First-principles data

Task: estimate the B3LYP-D4/C-PCM result for the second transition state in the aqueous cleavage of the Ga-P bond of Ga(OH)2(H2O)-PH2 (a cluster model of GaP) by H3PO4 (6 further explicit waters, etchant at 1 mol/L, a path on which the metal first binds the new group; at this point: H transfer).
Answer: Ga–P_LG distance (LG: leaving group) 2.370 Å and abs(ν_imag) 1125 1/cm